DFT results

Formula & Symmetry & System & Functional & Remark & Result \\
\hline
Mg5Pt6In & Immm & (001) surface, 12.5 Å film & optPBE-vdW & - & density of states within about 0.2 eV of the Fermi energy 0.397 states/eV per atom \\
Hf6Ni2CO & C2/m, no. 12 & - & PBEsol & - & volume 15 Å³/atom \\
Ga2STe2 & Imm2 & neutral S interstitial, 35-atom cell & HSE06 & - & theoretical largest spacing between adjacent energy levels near the Fermi level 2.038 eV; theoretical HOMO-LUMO energy gap ΔEHL 2.038 eV \\
TaWMoSi6 & I4mm, no. 107 & - & PET-MAD-S 1.6 (machine-learned potential) & - & elastic constant C44 190.7 GPa; Poisson's ratio (Voigt–Reuss–Hill average) 0.155; aggregate compressional wave velocity VP 6.889 km s⁻¹; polycrystalline shear wave velocity 4.402 km s⁻¹; Debye temperature from elastic constants 603.3 K \\
OsCd2C6N6 & P-31m, no. 162 & neutral nitrogen monovacancy (VN), 30-atom cell & r2SCAN & - & average outward displacement of the defect's nearest neighbors -0.386 Å; maximum displacement of a host atom from its unrelaxed position 0.509 Å \\
WIr2Al & - & slab cut parallel to the (110) plane, about 10 Å thick & optPBE-vdW & - & vacuum work function 4.9 eV \\
BaAl2Te4 & P4/nbm, no. 125 & (100) face, 8.4 Å film & PBEsol & - & conduction band minimum below the vacuum level 3.4 eV \\
MgZrIrAl & F-43m & (110) surface, 6.8 Å film & vdW-DF-cx & - & vacuum work function 3.3 eV \\
WCo2Ni & I4/mmm, no. 139 & (100) face, 3.6 Å film & EAM (force field) & - & specific surface energy 2.2 J m⁻² \\
CrW7B8 & C2, no. 5 & - & r2SCAN & - & theoretical density 14.59 g/cm^3; mean nearest-neighbor separation 2.082 Å; a-axis lattice constant 4.398 Å; b-axis lattice constant 16.78 Å; c-axis lattice parameter 4.398 Å; β angle of the conventional unit cell 90.12 deg \\
BaPd2P & I41/amd, no. 141 & zinc incorporated on the palladium sublattice (ZnPd), 1 in 16 & r2SCAN & - & substitution energy E_sub 0.3 eV \\
Ni3Fe & P4/nmm, no. 129 & (100) face, 4.9 Å film & PBEsol & - & net magnetic moment μ 1.2 μ_B/atom \\
Ga2Te5 & I4/m, no. 87 & lead incorporated on the gallium sublattice (PbGa), 1 in 16 & LDA & doubtful: it includes the strain energy of another functional's geometry & substitution energy E_sub 1.0 eV \\
Sb2TaVO8 & Cm, no. 8 & - & MS0 & - & conduction-band effective mass 2.23 m0 \\
CsRbH2Cl4 & I422, no. 97 & (100) face, 3.6 Å film & SG4 & - & ionization potential (IP) 6.7 eV \\
Rb2NaHgF6 & I4/m & - & r²SCAN+SOC & doubtful: it includes the strain energy of another functional's geometry & heat of formation -2.3 eV/atom \\
Ba2Mg2SiGe & Pmc21 & - & r2SCAN & - & Debye temperature from elastic constants 248.4 K \\
V8AlGe2 & C2/m, no. 12 & - & r2SCAN & - & density of states within about 0.4 eV of the Fermi energy 0.753 states/eV per atom \\
Ga6Al2N5P3 & Pm, no. 6 & neutral gallium monovacancy (VGa) (site 4 of 6), 32-atom cell, from the pure elements & r²SCAN+rVV10 & doubtful & ΔEf 3.3 eV \\
TaNi7As2 & I4/mmm & neutral Ta vacancy, 50-atom cell, from the pure elements & HSE06 & doubtful: it includes the strain energy of another functional's geometry & ΔEf 1.2 eV \\
TiWRh3Co3 & P-4m2, no. 115 & neutral tungsten-on-cobalt antisite (WCo) (next to 2 Co, 6 Rh, 2 Ti and 2 W), 32-atom cell & r2SCAN & - & density of states within about 0.4 eV of the Fermi energy 0.723 states/eV per atom \\
LaYPS & R3m, no. 160 & - & MACE-MPA-0 (machine-learned potential) & - & volume 24 Å³/atom \\
Ta5WAs6 & Amm2, no. 38 & - & vdW-DF-C09 & doubtful: it includes the strain energy of another functional's geometry & heat of formation -0.3 eV/atom \\
Ba2SrAu6 & P-31m, no. 162 & neutral oxygen interstitial (O(i)), 27-atom cell, from the pure elements & LDA & doubtful: it includes the strain energy of another functional's geometry & ΔEf -2.7 eV \\
RbSr2TaO5 & Immm, no. 71 & (010) face, 12.5 Å film & EV93 & - & theoretical band gap 1.3 eV \\
AgTlRhF6 & P312, no. 149 & neutral thallium self-interstitial (Tl(i)), 27-atom cell & PBEsol & - & density of states within about 0.4 eV of the Fermi energy 0.662 states/eV per atom; spin polarisation in the vicinity of the Fermi level -26.49 %; net spin magnetisation per cell 1.947 Bohr magnetons; highest spin moment of any atom 0.335 Bohr magnetons \\
InNiO3 & R3c, no. 161 & cobalt incorporated on the nickel sublattice (CoNi), 1 in 8 & vdW-DF2 & doubtful & net spin magnetisation per cell 7 Bohr magnetons \\
TaAu5 & - & slab cut parallel to the (10-10) plane, about 13 Å thick ({11-20} on the underlying hexagonal axes), with Pd for the outermost Au & PBEsol & - & mean nearest-neighbor separation 2.692 Å; thickness between the outermost atoms 10.98 Å; distance from a substituted site to the nearest host atom in the film 2.616 Å \\
V3Pd2 & I4/mmm, no. 139 & neutral vanadium monovacancy (v(V)) (8-fold site), 25-atom cell, V-rich & HSE06 & doubtful: it includes the strain energy of another functional's geometry & ΔEf 2.9 eV \\
TaGe2 & P6222 & (11-20) surface, 6.6 Å film & PET-MAD-S 1.6 (machine-learned potential) & - & specific surface energy 1.6 J m⁻² \\
HgZn4Te5 & I-4m2, no. 119 & - & r2SCAN & - & a-axis lattice constant 4.383 Å; c-axis lattice parameter 31.10 Å \\
CoNi2Sb & P4/mmm & neutral Co vacancy, 32-atom cell & r²SCAN+rVV10 & - & density of states within about 0.4 eV of the Fermi energy 0.816 states/eV per atom \\